| formula | system | method | remark | energy of the electron-impact ionisation cross-section maximum [eV] |
|---|---|---|---|---|
| gaseous BiF | name: bismuth monofluoride | binary-encounter-Bethe (BEB) theory on G0W0 levels//ωB97X-D3(BJ) | not checked against measurements | 66 |
| gaseous AlO(OH) | name: hydroxooxoaluminium | binary-encounter-Bethe (BEB) theory on G0W0 levels//ωB97X-D3(BJ) | not checked against measurements | 80 |
| gaseous B(OEt)2 | name: diethoxoboron | binary-encounter-Bethe (BEB) theory on G0W0 levels//ωB97X-D3(BJ) | not checked against measurements | 79 |
| gaseous SiH3(SiMe3) | name: (trimethylsilyl)silane | binary-encounter-Bethe (BEB) theory on G0W0 levels//ωB97X-D3(BJ) | not checked against measurements | 64 |
| gaseous AsH2(NCO) | name: (isocyanato)arsine | binary-encounter-Bethe (BEB) theory on G0W0 levels//ωB97X-D3(BJ) | not checked against measurements | 77 |
| gaseous SbF5 | name: antimony pentafluoride | binary-encounter-Bethe (BEB) theory on G0W0 levels//ωB97X-D3(BJ) | not checked against measurements | 115 |
| gaseous GeMe3Et | name: ethyltrimethylgermane | binary-encounter-Bethe (BEB) theory on G0W0 levels//ωB97X-D3(BJ) | not checked against measurements | 68 |
| gaseous BCl2(NHMe) | name: dichloro(methylamino)borane | binary-encounter-Bethe (BEB) theory on G0W0 levels//ωB97X-D3(BJ) | not checked against measurements | 72 |
| gaseous Si(CF3)F2 | name: difluoro(trifluoromethyl)silicon | binary-encounter-Bethe (BEB) theory on G0W0 levels//ωB97X-D3(BJ) | not checked against measurements | 111 |
| gaseous C2F4 | name: tetrafluoroethylene | binary-encounter-Bethe (BEB) theory on G0W0 levels//ωB97X-D3(BJ) | not checked against measurements | 114 |
| gaseous SeF | name: selenium monofluoride | binary-encounter-Bethe (BEB) theory on G0W0 levels//ωB97X-D3(BJ) | not checked against measurements | 76 |
| gaseous Se(NMe2)(OH) | name: (dimethylamido)(hydroxo)selenium | binary-encounter-Bethe (BEB) theory on G0W0 levels//ωB97X-D3(BJ) | not checked against measurements | 74 |